Simulation summary

crystal  space group  case  functional  remark  result
W(C₆H₆)(CO)₃(cr)  -  molecular crystal, sp. gr. P21/m, Z(primitive) = 2  rev-vdW-DF2  -  density 2.640 g/cm³; lattice constant along the unique axis 10.982 Å; lowest optical phonon wavenumber at Γ 23 cm-1
solid C12H24Si3 (SMILES C[Si](C)(C)C#C[Si](C)(C)C#C[Si](C)(C)C)  -  molecular crystal, space group Fdd2, 2 formula units per primitive cell  rev-vdW-DF2  -  density 1.018 g/cm³; shortest lattice constant 5.774 Å; middle lattice constant 18.428 Å; longest lattice constant 30.987 Å
polar orthorhombic (Pca21) HfO2  -  (101) film at +1% biaxial strain  r2SCAN+rVV10  -  density 10.439 g/cm³; effective polar phonon frequency 302 cm-1
Pca2₁ Hf₀.₅Zr₀.₅O₂ with 6.25% Sc on cation sites, compensated by vacancies on 1.56% of O sites  -  (001) film, -3% biaxial strain, one Hf₁₅Zr₁₅Sc₂O₆₃ SQS  r2SCAN+rVV10  -  density 8.294 g/cm³; effective polar phonon frequency 331 cm-1
P42/nmc tetragonal HfO₂ containing 3.12% silicon and 3.12% tin on the metal sites  -  cell and ions relaxed to zero stress, single Hf₃₀SiSnO₆₄ SQS cell  r2SCAN+rVV10  the tetragonal cell is distorted, and is tetragonal only on average  density 10.230 g/cm³; effective polar phonon frequency 247 cm-1
cerium-doped Hf₀.₅Zr₀.₅O₂ in the polar Pca2_1 phase, Ce on 6.25% of cation sites  -  (001) film, +2% biaxial strain, one Hf₁₅Zr₁₅Ce₂O₆₄ SQS  r2SCAN+rVV10  -  density 7.944 g/cm³; effective polar phonon frequency 279 cm-1
polar orthorhombic (Pca21) ZrO2 with Y on 12.5% of the cation sites and Nb on 12.5% of the cation sites  -  stress-free, one quasi-random Zr24Y4Nb4O64 cell  r2SCAN+rVV10  -  density 5.980 g/cm³; effective polar phonon frequency 289 cm-1
wz-AlN:Sr,Hf with 4.17% Sr and 4.17% Hf as percentages of all cation sites  -  cell and ions relaxed to zero stress, single Al₄₄Sr₂Hf₂N₄₈ SQS cell  r2SCAN+rVV10  -  density 3.808 g/cm³; effective polar phonon frequency (perpendicular to c) 638 cm-1; effective polar phonon frequency (along c) 540 cm-1
tetragonal (P42/nmc) ZrO2 with La on 12.5% of the cation sites and Ta on 12.5% of the cation sites  -  stress-free, one quasi-random Zr24La4Ta4O64 cell  r2SCAN+rVV10  the tetragonal cell is distorted, and is tetragonal only on average  density 6.671 g/cm³; effective polar phonon frequency 226 cm-1
ZrO₂:Ga (12.5 cat%) in the monoclinic P21/c phase with compensating V_O on 3.12% of sites  -  on a (001) polar-phase template at 0% epitaxial strain, in its own energetically favored orientation, one Zr₂₈Ga₄O₆₂ quasirandom configuration  r2SCAN+rVV10  -  density 5.790 g/cm³; effective polar phonon frequency 338 cm-1
solid Cu2(C9H19N2O)2 (C9H19N2O has SMILES CCOC(=NC(C)C)[N-]C(C)C)  -  molecular crystal, sp. gr. P21/c, Z(primitive) = 2  rev-vdW-DF2  -  density 1.395 g/cm³; lattice constant along the unique axis 16.107 Å; lowest optical phonon wavenumber at Γ 21 cm-1
wurtzite AlN doped with 16.7% Dy on the cation sites  -  cell and ions relaxed to zero stress, single Al₄₀Dy₈N₄₈ SQS cell  r2SCAN+rVV10  -  density 4.617 g/cm³; effective polar phonon frequency (perpendicular to c) 601 cm-1; effective polar phonon frequency (along c) 525 cm-1
ZrO₂:Mg (3.12 cat%) in the monoclinic P21/c phase with compensating V_O on 1.56% of sites  -  on a (001) polar-phase template at +2% epitaxial strain, in its own energetically favored orientation, one Zr₃₁MgO₆₃ quasirandom configuration  r2SCAN+rVV10  -  density 5.694 g/cm³; effective polar phonon frequency 350 cm-1
tetragonal (P42/nmc) HfO2 with Sn on 6.25% of the cation sites  -  stress-free, one quasi-random Hf30Sn2O64 cell  r2SCAN+rVV10  -  density 10.321 g/cm³; effective polar phonon frequency 131 cm-1
Pca2₁ ZrO₂ with 6.25% Gd on cation sites, compensated by vacancies on 1.56% of O sites  -  (111) film, 0% biaxial strain, one Zr₃₀Gd₂O₆₃ SQS  r2SCAN+rVV10  -  density 6.114 g/cm³; effective polar phonon frequency 287 cm-1
polar orthorhombic HfO₂ (space group Pca2_1) with 6.25% of the cations replaced by Ta and 3.12% of the anions replaced by N  -  cell and ions relaxed to zero stress, single Hf₃₀Ta₂O₆₂N₂ SQS cell  r2SCAN+rVV10  -  density 10.590 g/cm³; effective polar phonon frequency 312 cm-1
TiAl  P4/mmm  oxygen atoms inserted at random interstitial positions, defect-to-lattice-site ratio 11.8:100  DFT (PBEsol)  -  density 3.96 g/cm³; volume change from the perfect crystal with as many sites (uncertain by 0.5 points or more) 4.6 %
solid C8H24N4O4Si (SMILES CN(C)O[Si](ON(C)C)(ON(C)C)ON(C)C)  -  molecular crystal, sp. gr. P21/c, Z(primitive) = 4  rev-vdW-DF2  -  density 1.229 g/cm³; lattice constant along the unique axis 19.067 Å
o-Hf₀.₅Zr₀.₅O₂ (Pca2₁, polar)  -  (101) film, -2% biaxial strain, one Hf₁₆Zr₁₆O₆₄ SQS  r2SCAN+rVV10  -  density 8.463 g/cm³; effective polar phonon frequency 323 cm-1
hexagonal wurtzite AlN with a cation-site Zn fraction of 2.08% and an anion-site O fraction of 2.08%  -  cell and ions relaxed to zero stress, single Al₄₇ZnN₄₇O SQS cell  r2SCAN+rVV10  -  density 3.341 g/cm³; effective polar phonon frequency (perpendicular to c) 671 cm-1; effective polar phonon frequency (along c) 617 cm-1
WC  P-6m2  random distribution of H on the C sublattice, concentration 12% on the carbon sublattice, 5.9 per 100 sites overall  DFT (PBEsol)  -  density 15.8 g/cm³; volume change from the perfect crystal with as many sites (uncertain by 0.5 points or more) -0.3 %
tetragonal (P42/nmc) Hf0.5Zr0.5O2 with Mg on 6.25% of the cation sites and compensating vacancies on 3.12% of the O sites  -  clamped to the polar phase's (001) plane at -2% biaxial strain, in its own lowest orientation, one quasi-random Hf15Zr15Mg2O62 cell  r2SCAN+rVV10  the tetragonal cell is distorted, and is tetragonal only on average  density 8.070 g/cm³; effective polar phonon frequency 235 cm-1
Pca2₁ ZrO₂ with 3.12% Mn on cation sites, compensated by vacancies on 1.56% of O sites  -  cell and ions relaxed to zero stress, single Zr₃₁MnO₆₃ SQS cell  r2SCAN+rVV10  -  density 5.952 g/cm³; effective polar phonon frequency 304 cm-1
Al₃Zr  I4/mmm  random vacancies on the Al sublattice, D023 phase, concentration of 16% on the Al sublattice, or 12.0 per 100 total lattice sites  DFT (PBEsol)  a cell changed shape, which a film might not allow; not fully relaxed  density 3.99 g/cm³; volume change from the perfect crystal with as many sites (uncertain by 0.5 points or more) -3.0 %